The reaction O-H* + Hf(MeCp)2Me(OMe) → O-Hf(MeCp)2(OMe)* + CH4 (Hf(MeCp)2Me(OMe) = methoxo(methyl)bis(methylcyclopentadienyl)hafnium) on a-Al$_2$O$_3$ with an OH site density of 7.2 sites/nm² (2.22 nm² cell) was studied in r²SCAN+rVV10 (remark: one patch of a glass that a learned potential made; the slab has a lower form), where its q$_B$(reacting O, TS) from Bader charge analysis equals -1.42 e, its q$_B$(reacting H, TS) from Bader charge analysis equals 0.50 e, its q$_B$(reacting Hf, TS) from Bader charge analysis equals 2.33 e and its q$_B$(reacting C, TS) from Bader charge analysis equals -0.46 e. an adlayer of SiH on Si-terminated Mo5Si3(110) (1.01 nm² cell) was studied in rev-vdW-DF2 (remark: not checked against measurements; at best metastable in rev-vdW-DF2; lies above a mixture of thinner and denser layers in rev-vdW-DF2), where its mean energy of formation per adsorbate from SiH$_4$(g) and H$_2$(g) at 14.9 per nm² equals 0.07 eV. the elementary step SiH$_2$N(C(CH$_3$)(NCH$_3$))(CH$_3$)* → SiHN(C(CH$_3$)(NCH$_3$))(CH$_3$)* + H* on CoSi(100) with mixed Co/Si termination was studied in harmonic transition-state theory on r²SCAN+rVV10//rev-vdW-DF2 (remark: the same calculation in rev-vdW-DF2 missed its lab check on barriers; the slab's lower magnetic state isn't used), where its log10(k$_f$/s⁻¹) at 200 °C equals 10.9, its log10(k$_f$/s⁻¹) at 300 °C equals 11.4, its log10(k$_f$/s⁻¹) at 400 °C equals 11.7 and its log10(k$_{rev}$/s⁻¹) at 300 °C, per site at unit coverages equals 13.1. C substituting for As at the As-core Lomer edge dislocation in GaAs (No. 216) (Burgers vector 1/2⟨110⟩, line along ⟨110⟩, glide plane (001), core structure: 5/7 ring, one defect per 16.0 Å of line) was studied in HSE06 on r²SCAN geometries (remark: the same calculation in r2SCAN missed its lab check in Si; includes the potential of a charged line, which depends on the cell; the crystal between the cell's cores is strongly sheared), where its segregation energy to the dislocation for charge state -1, sign chosen so that positive means attraction equals 1.47 eV. a 3-atom Ni cluster on Al(111) (lowest flat-lying form) was studied in r²SCAN+rVV10, where its closest Ni···Ni contact within the cluster equals 2.40 Å, its shortest distance to a surface Al atom equals 2.25 Å, its net Hirshfeld spin moment of the cluster equals 0.0 μB and its E$_{adh}$ (vs. isolated cluster at its as-adsorbed geometry, positive if bound) equals 8.65 eV. aqueous [Zn(C3H2O4)(H2O)4] (octahedral, singlet, ligand bound by 2 carboxyl O; ligand, in any protonation state: malonate) was studied in ωB97M-V/SMD//B3LYP-D4 with no outer waters, where its Zn IAO atomic charge equals 1.56 e, its intrinsic atomic orbital charge on the malonate ligand equals -1.80 e, its IAO charge per coordinated H2O (avg.) equals 0.06 e and its net atomic charge of the most positive H from IAO population analysis equals 0.431 e. A substitutional F impurity at the O site in quartz (SiO$_2$) (No. 154) (charge +1, C1 symmetry, atom: the defect's F, with 2 Si as neighbours) was studied in HSE06 at r²SCAN's lattice, where its Einstein frequency along the stiffest axis (all other atoms fixed) equals 546 cm-1. Within r2SCAN meta-GGA, an O atom (bonded to 1 In, 2 Ga and 1 Zn; to 1 In and 2 Ga without the defect; 2.95 Å from the defect) at an O vacancy holding one H (charge -1; as H on metal; the missing O was bonded to 2 In and 1 Zn; nearest metals In at 1.6 Å, In at 1.8 Å, Zn at 2.2 Å, Zn at 2.6 Å and In at 3.4 Å) in low-density a-InGaZnO$_4$ model with ρ = 5.24 g·cm⁻³ (remark: not checked against measurements; a learned potential made the glass; metals trap two of the electrons, and in HSE06 such forms are almost never as stable as charge +1; without the cell's charged background, about 0.2 eV higher per unit of positive charge; with the core hole its sign may differ) is found to have an O 1s binding energy shift in the initial-state approximation, relative to the O mean in the pristine film of 0.49 eV and an O 1s BE shift (initial state only, same atom, defective minus pristine) of 0.52 eV. the rupture by the aqueous HF$_2$⁻ anion of the silicon-silicon bond in the Si(OSiH$_3$)$_3$-SiH$_3$ cluster used to model silicon covered by its native oxide (3 further explicit waters, etchant at 1 mol/L, associative path) was studied in ωB97M-V/C-PCM//B3LYP-D4 (remark: this method missed its lab check), where its complexation free energy at 25 °C (reactant complex minus separated reactants) equals 41.5 kJ/mol, its ΔG‡(TS1) vs. separated reactants (Si–F formation, 25 °C) equals 47.5 kJ/mol, its ΔG for forming the first intermediate, an adduct, from the separate reactants at 25 °C equals 33.7 kJ/mol, its ΔG$_{TS2}$ (Si-Si breaking, T = 25 °C, relative to the free reactants) equals 82.1 kJ/mol, its ΔG(IM2) relative to isolated reactants (bond cleaved, new group on central atom, T = 25 °C) equals 54.9 kJ/mol and its relative free energy of TS3 (2 H transfers, 25 °C, isolated reactants = 0) equals 60.7 kJ/mol. Within harmonic transition-state theory on optB88-vdW//rev-vdW-DF2, the reaction CH3OH* → CH2OH* + H* on Ir(111) precovered with 3.9 F per nm² (1.03 nm² cell) (remark: the same calculation in rev-vdW-DF2 missed its lab check on clean surfaces' barriers) is found to have a log10(k$_f$/s⁻¹) at 200 °C of 4.1, a log10(k$_f$/s⁻¹) at 300 °C of 5.6, a log10(k$_f$/s⁻¹) at 400 °C of 6.6 and a log10(k$_{rev}$/s⁻¹) at 300 °C, per site at unit coverages of 5.6. A complex of a substitutional Mn impurity at the Ga site and a Ga vacancy defect in wurtzite GaN (No. 186) (net spin 2 μB at charge -1 and 3 μB at charge -2) was studied in HSE06 hybrid DFT (remark: the spin is unsure; may be a broken-symmetry spin state; such values missed their lab check), where its emission bandwidth at 0 K for electron capture by a center of charge -1 equals 0.42 eV. O impurity at the hcp Ru (10$\bar{1}$3)[1$\bar{2}$10] symmetric tilt GB (interstitial, 1.5 solute atoms per nm²) was studied in LAK + Landauer transport (remark: the same calculation in r2SCAN missed its lab check on pure metals' clean boundaries; may not be converged), where its Δγ$_{GB}$ (specific resistance change from the clean GB) equals 0.060 fΩ m², its RA product equals 0.379 fΩ m², its ⟨R⟩, average electron reflection probability equals 40.2 % and its area-normalised Landauer conductance, G/A equals 1.060 ×10¹⁵ S/m². an isolated system of one neutral yttrium atom and one neutral osmium atom (lowest electronic state found, relative to the separate atoms) was studied in scalar-relativistic r²SCAN (remark: not checked against measurements), where its interatomic potential energy U(r) at r = 0.35 Å equals 10001.9 eV, its interatomic potential energy U(r) at r = 0.4 Å equals 6876.1 eV, its interatomic potential energy U(r) at r = 0.45 Å equals 4831.0 eV, its interatomic potential energy U(r) at r = 0.5 Å equals 3415.4 eV, its interatomic potential energy U(r) at r = 0.6 Å equals 1807.8 eV and its interatomic potential energy U(r) at r = 0.7 Å equals 1035.9 eV. conversion of the ring species cyclo[C(CH$_3$)CH$_2$CH$_2$CH$_2$CH$_2$CH]* to cyclo[C(CH$_3$)CH$_2$CH$_2$CH$_2$CHCH]* with release of H* onto Mo(110) was studied in harmonic transition-state theory on RPBE//rev-vdW-DF2, where its log10(k$_{rev}$/s⁻¹) at 300 °C, per site at unit coverages equals 7.7 and its log10 of the fraction of gas-phase collisions with the surface that lead to reaction at 300 °C equals -7.4. SiH3SiH2SiH2 adsorbed on Si-terminated MnP-type RhSi(011) (axes b < a < c) was studied in RPBE//rev-vdW-DF2 (remark: the same calculation in rev-vdW-DF2 missed its lab check), where its ΔE$_f$ [SiH$_4$(g)/H$_2$(g) reference] equals -0.47 eV. An interstitial Mo atom in baddeleyite-type HfO$_2$ (net spin 2 μB at charge +2 and 1 μB at charge +1, in a metastable form at charge +1) was studied in HSE06 hybrid DFT (remark: such values missed their lab check), where its Franck–Condon energy E$_{FC}$ in final charge state +2, from the ground-state geometry of initial charge state +1 equals 0.90 eV, its Huang–Rhys factor S for relaxation in charge state +2 from the geometry of charge state +1 equals 23, its effective vibrational quantum ħΩ at charge +2 along the generalized coordinate Q between charge states +2 and +1 equals 32 meV, its Franck–Condon energy E$_{FC}$ in final charge state +1, from the ground-state geometry of initial charge state +2 equals 0.88 eV, its Huang–Rhys factor S for relaxation in charge state +1 from the geometry of charge state +2 equals 22 and its effective vibrational quantum ħΩ at charge +1 along the generalized coordinate Q between charge states +2 and +1 equals 31 meV. Within HSE06 on r²SCAN geometries, an O atom (neighbours Ga at 1.84 Å (which has 4 O), Ga at 1.91 Å (5 O), Ga at 1.96 Å (3 O); 3.28 Å from the defect) at an O vacancy (charge +1; the missing O was bonded to 3 Ga; nearest metals Ga at 1.7 Å, Ga at 2.5 Å, Ga at 2.6 Å, Ga at 3.6 Å and Ga at 3.6 Å) in non-crystalline Ga$_2$O$_3$ (remark: not checked against measurements; a learned potential made the glass; this form is never the stable one in HSE06) is found to have a one-third of the trace of the ¹⁷O hyperfine tensor of -79.9 MHz, a ¹⁷O HFC tensor principal value of least magnitude of -70.2 MHz, an intermediate-magnitude ¹⁷O A-tensor principal component of -70.4 MHz and a largest-magnitude ¹⁷O A-tensor principal component of -98.9 MHz. a 4-layer stack of WSi2N4 in AbBcBbA BcCaCcB CaAbAaC AbBcBbA stacking (sites lettered from the bottom, anions in capitals) was studied in rev-vdW-DF2 with spin-orbit coupling (remark: not checked against measurements), where its E$_v$(Γ) vs. top-surface vacuum level equals -4.940 eV, its layer-resolved VBM weight (layer 1, numbered bottom to top) equals 90 %, its layer-resolved VBM weight (layer 2, numbered bottom to top) equals 10 %, its layer-resolved VBM weight (layer 3, numbered bottom to top) equals 0.00 %, its layer-resolved VBM weight (layer 4, numbered bottom to top) equals 0.00 % and its conduction band minimum at K relative to the top vacuum level equals -3.319 eV. A complex of a N vacancy defect and an interstitial H atom in wurtzite AlN (No. 186) (in its lowest form at each charge) was studied in HSE06 hybrid DFT (remark: not checked against measurements), where its change in defect formation energy at -1.5% volumetric strain under hydrostatic deformation, charge state -2, Fermi level at the VBM equals 82 meV, its change in defect formation energy at +1.5% volumetric strain under hydrostatic deformation, charge state -2, Fermi level at the VBM equals -93 meV, its formation enthalpy change of the defect in charge state -2 with -2% equibiaxial strain in the (001) plane, Fermi energy at the valence-band edge equals 229 meV, its formation enthalpy change of the defect in charge state -2 with +2% equibiaxial strain in the (001) plane, Fermi energy at the valence-band edge equals -437 meV, its formation enthalpy change of the defect in charge state -2 with uniaxial loading along [100] to -1% strain, preferred orientation, Fermi energy at the valence-band edge equals 46 meV and its formation enthalpy change of the defect in charge state -2 with uniaxial loading along [100] to +1% strain, preferred orientation, Fermi energy at the valence-band edge equals -77 meV. A Ga atom (bonded to 4 O; 3.40 Å from the defect) at an O vacancy (charge 0; the missing O was bonded to 1 In and 2 Ga; nearest metals In at 1.1 Å, Ga at 1.5 Å, Ga at 3.2 Å, Ga at 3.3 Å and Ga at 3.4 Å) in amorphous In-Ga-Zn oxide (In:Ga:Zn = 1:4:1) was studied in HSE06 on r²SCAN geometries (remark: such values missed their lab check; a learned potential made the glass; includes a lasting rearrangement of the glass), where its NQCC C_Q for Ga-71 equals 17.2 MHz. Within PBEsol (partly with r²SCAN force constants) + T-matrix, a substitutional As impurity at the C site in 4H-SiC (No. 186) (4H polytype, hexagonal (h) C site, charge +1) (remark: not checked against measurements; the defect's scattering is probably a little low; a weak resonance can come from the cell's size) is found to have a resonant frequency of phonon–defect scattering of 5.0 THz. Within PBEsol on r²SCAN+rVV10 geometries, a free-standing (001) film of 6 cation layers cut from polar orthorhombic (Pca21) Hf0.5Zr0.5O2 (polar axis c, Hf and Zr in alternate planes, with 2 H2O taken up on each face and 1 × (H⁺ taken off on the positive face and H⁺ added on the negative face) per 26 Å² cell) (remark: not checked against measurements; sensitive to the arrangement of H) is found to have a difference in vacuum energy level, positively poled face minus negatively poled face of 0.48 eV. the formation of the SbH$_2$⁺/Cl⁻ ion pair in electron collisions with free SbH$_2$Cl molecules was studied in B2GP-PLYP-D3(BJ)//ωB97X-D3(BJ) (remark: not checked against measurements), where its 0 K thermochemical threshold energy equals 8.27 eV. Within r²SCAN-D4//ωB97X-D3(BJ), gaseous P(OEt) (name: ethoxophosphorus) (remark: the singlet is spin-contaminated, so the true gap is probably about twice this) is found to have a ΔE$_{elec}$(singlet − triplet) of 0.25 eV. Within LAK, Cu$_2$As (No. 129) (remark: not checked against measurements) is found to have a product of bulk resistivity and electron mean free path for current along a, with constant mean free path of 9.42 ×10⁻¹⁶ Ω m², a ρ₀λ product along c (constant mean free path approximation) of 13.8 ×10⁻¹⁶ Ω m² and a (ρ₀λ)_avg, average over transport directions, constant mean free path of 10.5 ×10⁻¹⁶ Ω m². P in place of one Rh atom 4.3 Å below the Al/Rh-terminated RhAl(110) surface was studied in RPBE on rescaled rev-vdW-DF2 geometries (remark: the same calculation in rev-vdW-DF2 missed its lab check on pure metals), where its formation energy of substitutional P at the Rh site relative to PH$_3$(g) − 3/2 H$_2$(g) and Rh(s) equals 3.57 eV. A substrate-free layer, 1.07 nm thick, parallel to the (001) plane of TiSi$_2$ (No. 70) (with a the shortest axis and c the longest, 5 atomic layers, with 5.1 H atoms/nm² adsorbed in an ordered layer on the top face, 300 K, current along [1-10]) was studied in r2SCAN meta-GGA (remark: not checked against measurements), where its conductance per unit width in the ballistic limit equals 4.43 G₀/nm, its G$_{ballistic}$/A equals 0.322 ×10¹⁵ S/m², its per-area ballistic conductance ratio (G/A)/(G/A)_bulk equals 0.518 and its fraction of bulk conductivity at the same constant scattering time equals 0.282. Al-doped t-HfO$_2$ (P42/nmc, 12.5% cation substitution, 3.12% of O sites vacant for charge compensation, dopants filling successive cation planes normal to the polar-phase c axis) (stress-free, Hf28Al4O62 cell) was studied in HSE06 hybrid DFT (remark: not checked against measurements; the tetragonal cell is distorted, and is tetragonal only on average), where its shortest cell edge in the pseudocubic setting equals 5.030 Å, its intermediate pseudocubic lattice constant equals 5.072 Å and its longest pseudocubic lattice parameter equals 5.211 Å. an O vacancy holding one H in amorphous In-Ga oxide (In:Ga = 1:1) was studied in HSE06 (relaxed in HSE06) (remark: a learned potential made the glass; not checked against measurements; leaves out levels buried in the valence band; some of its traps are shallow in r2SCAN, and may ionise in a larger cell), where its standard deviation over sites of the occupied Kohn-Sham defect level, charge -1 equals 0.39 eV. Within r²SCAN ΔSCF on r²SCAN+rVV10 geometries, a C atom (in C4F5; bonded to 2 F and C; 1.9 Å above the adsorbate-free surface's top heavy atom) of reacted hexafluorobutadiene (split into C4F5 (on Si) and F (on Si)) on Si(100)-(2×1) with one OH and one H coadsorbed on each dimer in a non-alternating arrangement along the row (coverage 0.85 per nm²) (remark: not checked against measurements; other products may be lower) is found to have an initial-state C 1s binding energy shift with respect to C bound to 2 F and another C in gaseous C$_4$F$_6$ of -0.70 eV. Within transition-state theory on rev-vdW-DF2//r²SCAN+rVV10, the reaction [C4H10O3P]H* + HfCl4 → [C4H10O3P]HfCl3* + HCl at a full inhibitor layer of butylphosphonic acid (bound by BuPO3H2 + OH* → PC4H10O3* + H2O; 3.4 per nm²) on a-TiO$_2$ with an OH site density of 4.1 sites/nm² (1.46 nm² cell, gas at 10 Pa) (remark: not checked against measurements; an unconfirmed saddle; one patch of a glass that a learned potential made; with estimated vibrations) is found to have a log10(net TOF / s⁻¹) at 150 °C, without competing reactions of 2.8, a log10(net TOF / s⁻¹) at 250 °C, without competing reactions of 3.9 and a log10(net TOF / s⁻¹) at 350 °C, without competing reactions of 3.6. Hf$_{0.5}$Zr$_{0.5}$O$_2$:Y,H (P21/c monoclinic) with 3.12% cation-site Y and 1.56% anion-site H (stress-free, one quasi-random Zr16Hf15YO63H cell) was studied in r²SCAN+rVV10 (remark: not checked against measurements), where its mean electronic dielectric constant equals 4.72.